Calculated properties

crystal  case  method  remark  result
bare Ge(100) p(2x2) slab with tilted dimers  one impact of a neutral 25 eV Ar atom, normal incidence, aimed 0.1 Å from the topmost Ge atom, impact parameters 0.10 Å to top-layer Ge and 1.87 Å to Ge lying 1.6 Å below the top, slab temperature 0 K, depth measured from the topmost host atom (negative above it)  r²SCAN molecular dynamics  one trajectory, not a mean  E_k(projectile) at t = 54.9 fs 1.88 eV; E_k(projectile) at t = 74.8 fs 1.91 eV
bare Ru(0001)  Si atom (bonded to C and 3 Cl) of intact adsorbed SiMeCl3, coverage 0.99 per nm²  RPBE ΔSCF on r²SCAN+rVV10 geometries  its lab check passed, but had no case like this; at best metastable, as a reacted form is lower  Si 2p3/2 core-level binding energy (CLBE, Fermi-level reference, aligned to one measured peak) 102.65 eV